First-principles data

Within r2SCAN ΔSCF, an In atom (with a share of the trapped electrons; neighbours O at 2.06, 2.13, 2.15 and 2.45 Å; nearest metal Ga at 2.82 Å; 1.82 Å from the defect) at an O vacancy (charge 0; the missing O was bonded to 2 In and 2 Ga; nearest metals Ga at 1.5 Å, In at 1.8 Å, In at 2.2 Å, Ga at 2.5 Å and Ga at 3.7 Å) in amorphous indium gallium oxide with an atomic In:Ga ratio of 1:2 (remark: not checked against measurements; a learned potential made the glass) is found to have an In 3d chemical shift in binding energy, referenced to the average of all In sites in the defect-free film of -0.04 eV. An O atom (neighbours Ga at 1.88 Å (which has 4 O), Zn at 2.07 Å (4 O), In at 2.10 Å (4 O), Zn at 2.49 Å (5 O); 2.48 Å from the defect) at an O vacancy (charge +2; the missing O was bonded to 1 In, 1 Ga and 2 Zn; nearest metals In at 2.2 Å, Zn at 2.3 Å, Ga at 2.5 Å, Zn at 2.6 Å and In at 3.6 Å) in amorphous In-Ga-Zn oxide (In:Ga:Zn = 3:2:1) was studied in LAK on r2SCAN geometries (remark: such values missed their lab check; a learned potential made the glass; includes a lasting rearrangement of the glass), where its C_Q(¹⁷O) equals -4.51 MHz and its quadrupolar asymmetry equals 0.73. Within rev-vdW-DF2, Cl on N's site beside Cl on N's site in free-standing monolayer h-BN (remark: the same atoms are lower as another defect; the conduction band edge is a weakly bound state; such values missed their lab check) is found to have a (0/-) level's depth below the conduction band minimum of 0.56 eV. an extra O atom in amorphous Ti42C17N41 (in one cell, at the most stable site, with nearby atoms Ti 1.75, Ti 1.94, N 2.55 Å away, without zero-point energy) was studied in DFT (r2SCAN) (remark: not checked against measurements; a cell of the glass isn't fully settled; a learned potential made the glass), where its solution energy E_s per dissolved atom at the energetically preferred site, from O2 gas (spin S = 1) equals -4.02 eV. Within DFT (r2SCAN), an O atom (bonded to 4 In; 2.85 Å from the defect) at an O vacancy (charge 0; the missing O was bonded to 2 In and 1 Ga; nearest metals In at 1.6 Å, Ga at 1.7 Å, In at 2.6 Å, In at 3.3 Å and In at 3.6 Å) in amorphous indium gallium oxide with an atomic In:Ga ratio of 2:1 (remark: such values missed their lab check; a learned potential made the glass) is found to have a C_Q(¹⁷O) of 2.83 MHz and a quadrupolar asymmetry of 0.45. An O atom (bonded to 3 Zn; 3.39 Å from the defect) at interstitial H (charge +1; as a hydroxyl; nearest metals Zn at 2.3 Å, Zn at 2.3 Å, Zn at 2.4 Å, Zn at 2.6 Å and Zn at 2.9 Å) in amorphous gallium zinc oxide with an atomic Ga:Zn ratio of 1:5 was studied in HSE06 on r2SCAN geometries (remark: such values missed their lab check; a learned potential made the glass), where its C_Q(¹⁷O) equals 3.11 MHz. Within r2SCAN-D4/SMD//B3LYP-D4, yttrium–oxygen bond rupture by H2O2 in water, with the oxygen–oxygen bond preserved, for the Y(OH)2(H2O)–OSi(OH)3 cluster representing yttrium silicate (3 additional explicit waters, etchant concentration 1 mol/L, via initial coordination of the entering group to the metal) (remark: this method missed its lab check; includes the metal's uptake of water; the metal may hold too few waters; forms with a further bridge, which can be much lower, were left out) is found to have a Gibbs free energy of the first transition state (Y-O bond formation and H transfer) relative to the separated reactants at 25 °C of -44.7 kJ mol⁻¹, a free energy at 25 °C of the intermediate with the bond unbroken and a new non-aqua ligand on the metal centre, relative to the isolated reactants of -68.4 kJ mol⁻¹ and a ΔG_TS2 relative to the free reactants (Y-O breaking, T = 25 °C) of -38.0 kJ mol⁻¹. Within rev-vdW-DF2, the band of the O-H stretch of weakly hydrogen-bonded OH bonded to Ga (one mode per cell) at the reacting site after the step O-H* + SiMe3(NMe2) → O-SiMe3* + HNMe2 on GaAs(110) surface with each top-layer Ga capped by one OH and each top-layer As by one H (1.4 nm² supercell) (remark: the product may have lower forms) is found to have a harmonic frequency of 3644 1/cm. Within r2SCAN on HSE06 geometries, the Mn_Ga-Sc_Ga associate in wurtzite GaN (charge -1, spin 5/2, about Cs symmetry, nucleus: Ga with 4 N at 1.90 to 1.96 Å, 3.18 Å from the atom with the most spin, mean of 2 alike) is found to have a ⁶⁹Ga quadrupole coupling constant of -12.4 MHz and an integrated spin magnetization in the atom's Voronoi volume of 0.011 electrons. Within ωB97M-V//ωB97X-D3(BJ), the reactant complex of the gas-phase oxidative addition Ir(EtCp)(CO) + CH3CH2I → Ir(C2H5)(EtCp)I(CO) (S = 1) (remark: not checked against measurements; strong spin-orbit coupling is left out) is found to have a ΔH_298 with respect to the isolated reactants of -16.3 kJ mol⁻¹. The band of the symmetric C-H stretch of CH3 bonded to C (2 modes per cell) at the reacting site after the step O-H* + GaEt3 → O-GaEt2* + C2H6 on HfO2(-111) (monoclinic, hydroxylated, terminal OH 2.3/nm², bridging OH 2.3/nm²) (1.3 nm² supercell) was studied in r2SCAN+rVV10 (remark: such values missed their lab check in r2SCAN+rVV10; the product may have lower forms), where its harmonic band position averaged over modes with intensities as weights equals 2972 1/cm, its anharmonic frequency (Morse estimate) equals 2840 1/cm and its ω_harm (D in place of H) equals 2140 1/cm. Within HSE06 on r2SCAN geometries, an In atom (bonded to 6 O at 2.12 to 2.25 Å) (the higher in coupling of 2 such) in amorphous In-Ga-Zn oxide (In:Ga:Zn = 3:1:1) (defect-free, quenched sample 7) (remark: such values missed their lab check, which had only other elements; a learned potential made the glass) is found to have a quadrupole coupling constant C_Q of ¹¹⁵In of 123 MHz. the aqueous oxidation of the Si-Ge bond of Si(OH)3-GeH3 (a cluster model of SiGe) by H2O2 with F⁻ (3 further explicit waters, etchant at 1 mol/L, its parts already together, multistep oxidation) was studied in ωB97M-V/C-PCM//B3LYP-D4 (remark: this method missed its lab check), where its Gibbs energy change ΔG for forming the prereaction complex from the separated reactants at 25 °C equals -2.8 kJ mol⁻¹, its Gibbs free energy change at 25 °C from the separated reactants to transition state 1 (Si-F bond-forming step) equals 27.5 kJ mol⁻¹, its free energy of intermediate 1 (adduct) at 25 °C with respect to the separated reactants equals 13.7 kJ mol⁻¹, its ΔG_TS2 relative to the free reactants (Si-Ge breaking, T = 25 °C) equals 23.4 kJ mol⁻¹, its G_rel of intermediate 2 after bond scission and attachment of a new group to the center (25 °C, reference: separated reactants) equals -10.3 kJ mol⁻¹ and its Gibbs energy of the third transition state relative to the separated reactants (Ge-O forms, O-O breaks and H transfer, 25 °C) equals 39.2 kJ/mol. Within HSE06+D3(BJ)//r2SCAN+rVV10, Fe4 adsorbed on single-layer 1T-PtSe2 (lowest-energy isomer identified, without surface reaction) (remark: the same calculation in r2SCAN+rVV10 missed its lab check; rests on an intact structure that is metastable against reacting with the surface; the flat form isn't level) is found to have a −E_form per atom of the adsorbed cluster, relative to isolated adatoms (positive = stable) of 0.49 eV and a mean adsorption energy per atom relative to free atoms (positive = exothermic) of 2.08 eV. Within RPBE//r2SCAN+rVV10, the etch step *Ir + *OH + HF(g) → *Ir-F + H2O(g) (HF turning OH into H2O; once the site has reacted with 1 HF) on IrO2 (110) surface, no adsorbates (surface unit cell of 1.20 nm²) (remark: not checked against measurements; a better way to the gas may need less; a structure isn't fully relaxed; its electronic state is in doubt; other bonds change too; the saddle covers only part of the step) is found to have an overall activation barrier including product desorption (maximum energy increase from any state to a subsequent one) of 1.53 eV. Ir_Ga in cubic gallium aluminum phosphide Ga3AlP4 (space group P-43m) (atomically ordered alloy) was studied in hybrid DFT (HSE06), where its shortest Ir–P bond length, q = -1 equals 2.32 angstrom, its Ir displacement from the ideal lattice site, charge state -1 equals 0.01 angstrom, its shortest Ir–P bond length, q = -2 equals 2.29 angstrom and its Ir displacement from the ideal lattice site, charge state -2 equals 0.18 angstrom. Sb dissolved in cubic Al3Sc intermetallic (space group Pm-3m) (rich limits from the elemental reference phases or the onset of spontaneous vacancy formation, neglecting secondary compound phases) was studied in DFT (r2SCAN) (remark: this method missed its lab check), where its Al-rich equilibrium activation enthalpy of diffusion via V_Al, with its most stable site as the zero of energy equals 2.23 eV and its Sc-rich equilibrium activation enthalpy of diffusion via V_Al, with its most stable site as the zero of energy equals 1.58 eV. Within optB88-vdW//rev-vdW-DF2, the reaction Co(iPr-dad)2* → Co(CH3CH(CH3)NCHCNCH(CH3)CH3)(iPr-dad)* + H* on Co/Si-terminated CoSi(100) precovered with 14.1 Si per nm² (1.56 nm² cell, iPr-dad: 1,4-diisopropyl-1,4-diazabutadiene) (remark: the same calculation in rev-vdW-DF2 missed its lab check on clean surfaces' barriers; the surface itself rearranges) is found to have a reaction barrier measured from the adsorbed reactant of 1.05 eV, an E_a,app (from the gas-phase reactant) of -0.98 eV and an E_TS(covered) − E_TS(clean), both relative to the gas phase of 0.46 eV. a short-circuited W(110)/Hf0.5Zr0.5O2(001)/W(110) capacitor with a polar Pca2_1 film (thickness 8 cation planes, ordered alloy, bcc W electrodes strained onto the film, abrupt single-domain, P with respect to cubic fluorite, top interface with its first electrode layer replaced by Pt, P directed toward the top) was studied in RPBE on r2SCAN+rVV10 geometries (remark: not checked against measurements; an electrode reconstructed), where its shift of the top interface's electron barrier from the unmodified interface's equals 1.05 eV. the gas-phase reaction WCl5 + Si(NH2)(OSiH3)3 → W(NHSi(OSiH3)3)Cl4 + HCl (second reactant: a molecular model of an amino group on oxide; surface modeled: silicon oxynitride) was studied in transition-state theory with Eckart tunneling on PBE0-D3(BJ)//ωB97X-D3(BJ) (remark: not checked against measurements; strong spin-orbit coupling is left out), where its log₁₀ of the second-order rate constant (cm³ molecule⁻¹ s⁻¹) in the infinite-pressure limit at 100 °C equals -16.6, its log₁₀ of the second-order rate constant (cm³ molecule⁻¹ s⁻¹) in the infinite-pressure limit at 200 °C equals -16.6, its log₁₀ of the second-order rate constant (cm³ molecule⁻¹ s⁻¹) in the infinite-pressure limit at 300 °C equals -16.6 and its log₁₀ of the second-order rate constant (cm³ molecule⁻¹ s⁻¹) in the infinite-pressure limit at 400 °C equals -16.6. In_Zr in monoclinic ZrO2 (charge 0, spin 1/2, about C1 symmetry, nucleus: Zr with 7 O at 2.09 to 2.20 Å, 2.09 Å from the atom with the most spin) was studied in r2SCAN on HSE06 geometries (remark: a lower, rearranged state exists; the isotropic part lacks core polarization; in a test radical the isotropic part was over 25% off the all-electron value), where its ⁹¹Zr anisotropic hyperfine coupling constant b (A∥ = a + 2b) equals -0.58 MHz. The reaction (O)2SiHCl* + H2O → (O)2SiH(OH)* + HCl (co-reactant's ligand exchange; following O-H* + SiHCl3 → O-SiHCl2* + HCl and then O-H* + O-SiHCl2* → (O)2SiHCl* + HCl; the grafted Si is bonded to two O of the surface) on amorphous SiO2 with a surface OH density of 4.1 nm⁻² (1.45 nm² surface cell) was studied in transition-state theory on HSE06-D3(BJ)//r2SCAN+rVV10 with a CCSD(T) cluster correction (remark: r2SCAN+rVV10 missed its lab check on barriers; one patch of a glass that a learned potential made; the saddle may be that of another motion), where its log10(k/s⁻¹) from the adsorbed state at 300 °C equals 2.3 and its log10(k/s⁻¹) from the adsorbed state at 400 °C equals 3.4. Within r2SCAN+rVV10, the etch step (*N)2(*NH)Si(OH) + H2O(g) → (*N)(*NH)Si(OH)2 + *NH (H2O breaking the Si-N back bond (to *N), with a neighbouring group of the surface as the proton's relay) on β-Si3N4(0001) with 6.0 OH and 6.0 NH per nm² (1.50 nm² cell) (remark: not checked against measurements; the surface is metastable, as it has a lower form) is found to have an E_ads of the reactant (negative if bound) of -0.64 eV, an E_rxn (product minus isolated reactants) of 0.65 eV and a reaction energy from separated reactants to product at the most favorable site found of -0.04 eV. Ca diffusion via vacancies in hexagonal Ti3SiC2 (space group P63/mmc) (substituting for Si, as a complex with a vacant Si site) was studied in optB86b-vdW on r2SCAN geometries (remark: the same calculation in r2SCAN missed its lab check), where its activation energy of diffusion at a fixed vacancy concentration equals 1.02 eV.